## a shorted capacitor of wurtzite AlN (0001) between Cr(001) electrodes, 8 cation planes thick, bcc Cr strained to fit the film, abrupt single-domain model
r2SCAN+rVV10 results
remark: not checked against measurements
lower principal epitaxial strain of the electrode on the film (tensile positive): -4.8 %
maximum principal strain of the electrode matched to the film (tensile positive): -3.8 %

## a shorted capacitor of tetragonal (P4mm) PbZr0.5Ti0.5O3 (001) between VN(001) electrodes, 17 cation planes thick, ending in PbO, ordered alloy, rock-salt VN strained to fit the film, abrupt single-domain model
r2SCAN+rVV10 results
remark: not checked against measurements
lower principal epitaxial strain of the electrode on the film (tensile positive): -2.7 %
maximum principal strain of the electrode matched to the film (tensile positive): -2.7 %

## a shorted capacitor of monoclinic (P21/c) ZrO2 (001) between Ta-ended TaN(111) electrodes, 8 cation planes thick, clamped to the polar phase's lattice, twofold axis a along the polar phase's long axis, rock-salt TaN strained to fit the film, abrupt single-domain model
r2SCAN+rVV10 results
remark: not checked against measurements
lower principal epitaxial strain of the electrode on the film (tensile positive): -2.2 %
maximum principal strain of the electrode matched to the film (tensile positive): -1.9 %

## a shorted capacitor of tetragonal (P4mm) PbZr0.5Ti0.5O3 (001) between Cr(001) electrodes, 17 cation planes thick, ending in (Zr,Ti)O2, ordered alloy, bcc Cr strained to fit the film, abrupt single-domain model
r2SCAN+rVV10 results
remark: not checked against measurements
lower principal epitaxial strain of the electrode on the film (tensile positive): 0.0 %
maximum principal strain of the electrode matched to the film (tensile positive): 0.0 %